Computed values

At the LDA level, Ge substituting for B in In3BN4 (space group P-43m) (1 in 8) (remark: doubtful: it includes the strain energy of another functional's geometry) shows a substitution energy of 0.43 eV.
According to N12, Ni substituting for Mn in MnB (space group I41/amd) (1 in 16) (remark: doubtful: it includes the strain energy of another functional's geometry) has a substitution energy of 0.60 eV.